[r2SCAN and r2SCAN+rVV10] chalcostibite CuSbS2 in Pnma: electronic part of the relative permittivity (εel) = 12.3, ionic permittivity = 10.7, optical refractive index = 3.51, Δn = 0.179, reflectivity below the band gap = 0.310, electronic contribution to the polarizability = 15.5 Å³ per formula unit
[HSE06] selenium monosulfide (SeS) in P1, No. 1: electronic part of the relative permittivity (εel) = 6.52, optical refractive index = 2.55, Δn = 0.821, reflectivity below the band gap = 0.191, electronic contribution to the polarizability = 7.96 Å³ per formula unit
[HSE06] AsPO4 in Pnma, No. 62: electronic part of the relative permittivity (εel) = 3.14, optical refractive index = 1.77, Δn = 0.104, reflectivity below the band gap = 0.077, electronic contribution to the polarizability = 7.38 Å³ per formula unit
[r2SCAN and r2SCAN+rVV10] BaAu2SnSe3S in P1, No. 1: electronic part of the relative permittivity (εel) = 7.13, ionic permittivity = 5.60, optical refractive index = 2.67, Δn = 0.407, reflectivity below the band gap = 0.207, electronic contribution to the polarizability = 36.0 Å³ per formula unit
[r2SCAN and r2SCAN+rVV10] CsCdAuS2 in Cmme, No. 67: electronic part of the relative permittivity (εel) = 4.87, ionic permittivity = 4.72, optical refractive index = 2.21, Δn = 0.254, reflectivity below the band gap = 0.142, electronic contribution to the polarizability = 18.6 Å³ per formula unit
[r2SCAN+U and HSE06] Ca2HfWO6 in P2_1/c, No. 14: electronic part of the relative permittivity (εel) = 4.74, ionic permittivity = 16.3, optical refractive index = 2.18, Δn = 0.051, reflectivity below the band gap = 0.137, electronic contribution to the polarizability = 16.4 Å³ per formula unit
[HSE06] Sr2Ca(BO3)2 in C2/m, No. 12: electronic part of the relative permittivity (εel) = 2.94, optical refractive index = 1.71, Δn = 0.081, reflectivity below the band gap = 0.069, electronic contribution to the polarizability = 12.9 Å³ per formula unit
[r2SCAN and r2SCAN+rVV10] Ba2HfSeS3 in Immm: electronic part of the relative permittivity (εel) = 6.38, ionic permittivity = 36.3, optical refractive index = 2.53, Δn = 0.170, reflectivity below the band gap = 0.187, electronic contribution to the polarizability = 30.5 Å³ per formula unit
[HSE06] Na3Nd(BO3)2 in P2_1/c, No. 14: electronic part of the relative permittivity (εel) = 2.65, optical refractive index = 1.63, Δn = 0.043, reflectivity below the band gap = 0.057, electronic contribution to the polarizability = 12.5 Å³ per formula unit
[HSE06] CoMn2SiO4 in Cm: electronic part of the relative permittivity (εel) = 5.01, optical refractive index = 2.24, Δn = 0.170, reflectivity below the band gap = 0.146, electronic contribution to the polarizability = 13.3 Å³ per formula unit
[r2SCAN and r2SCAN+rVV10] C8H6CdCl2N4 in Cmcm, No. 63 (remark: has imaginary modes): electronic part of the relative permittivity (εel) = 3.17, ionic permittivity = 1.53, optical refractive index = 1.78, Δn = 0.374, reflectivity below the band gap = 0.079, electronic contribution to the polarizability = 25.1 Å³ per formula unit
[HSE06] Ba2ZnV2O8 in P21/c: electronic part of the relative permittivity (εel) = 3.41, optical refractive index = 1.85, Δn = 0.024, reflectivity below the band gap = 0.089, electronic contribution to the polarizability = 21.1 Å³ per formula unit
[r2SCAN] GeSi7O16 in P3121: electronic part of the relative permittivity (εel) = 2.44, ionic permittivity = 2.20, optical refractive index = 1.56, Δn = 0.009, reflectivity below the band gap = 0.048, electronic contribution to the polarizability = 23.7 Å³ per formula unit
[r2SCAN] Ba2SrTi2O7 in I4/mmm (remark: has imaginary modes): electronic part of the relative permittivity (εel) = 5.06, optical refractive index = 2.25, Δn = 0.048, reflectivity below the band gap = 0.148, electronic contribution to the polarizability = 22.8 Å³ per formula unit, frequency of the highest polar LO mode = 753 cm^-1
[HSE06] Mg2AuInS4 in I-42m, No. 121: electronic part of the relative permittivity (εel) = 5.20, optical refractive index = 2.28, Δn = 0.083, reflectivity below the band gap = 0.152, electronic contribution to the polarizability = 26.0 Å³ per formula unit
[r2SCAN] TlSrVO4 in P2_12_12_1, No. 19: electronic part of the relative permittivity (εel) = 4.18, ionic permittivity = 12.1, optical refractive index = 2.05, Δn = 0.069, reflectivity below the band gap = 0.118, electronic contribution to the polarizability = 13.7 Å³ per formula unit
[HSE06] Ba3Sr4(BO3)3F5 in P63mc: electronic part of the relative permittivity (εel) = 2.76, optical refractive index = 1.66, Δn = 0.029, reflectivity below the band gap = 0.062, electronic contribution to the polarizability = 31.0 Å³ per formula unit
[r2SCAN] CaZnO2 in Pna2_1, No. 33: electronic part of the relative permittivity (εel) = 3.54, ionic permittivity = 5.28, optical refractive index = 1.88, Δn = 0.031, reflectivity below the band gap = 0.094, electronic contribution to the polarizability = 6.19 Å³ per formula unit
[HSE06] Sc2AlCrO6 in R3, No. 146: electronic part of the relative permittivity (εel) = 4.12, optical refractive index = 2.03, Δn = 0.052, reflectivity below the band gap = 0.116, electronic contribution to the polarizability = 12.4 Å³ per formula unit
[HSE06] Ca2NiF6 in P42/mnm: electronic part of the relative permittivity (εel) = 2.09, optical refractive index = 1.44, Δn = 0.029, reflectivity below the band gap = 0.033, electronic contribution to the polarizability = 8.07 Å³ per formula unit
[HSE06] IO2F in P212121: electronic part of the relative permittivity (εel) = 3.88, optical refractive index = 1.97, Δn = 0.189, reflectivity below the band gap = 0.107, electronic contribution to the polarizability = 6.64 Å³ per formula unit
[r2SCAN] potassium pentafluoroantimonate(III) (K2SbF5) in Cmcm, No. 63 (remark: has imaginary modes): electronic part of the relative permittivity (εel) = 2.29, ionic permittivity = 5.16, optical refractive index = 1.51, Δn = 0.061, reflectivity below the band gap = 0.042, electronic contribution to the polarizability = 9.71 Å³ per formula unit
[r2SCAN and HSE06] CaCuMgF6 in P-31c: electronic part of the relative permittivity (εel) = 2.08, ionic permittivity = 3.82, optical refractive index = 1.44, Δn = 0.020, reflectivity below the band gap = 0.033, electronic contribution to the polarizability = 7.20 Å³ per formula unit
[r2SCAN+U and HSE06] Sc2Ti4O9 in Cc, No. 9: electronic part of the relative permittivity (εel) = 4.99, ionic permittivity = 12.9, optical refractive index = 2.23, Δn = 0.050, reflectivity below the band gap = 0.146, electronic contribution to the polarizability = 22.8 Å³ per formula unit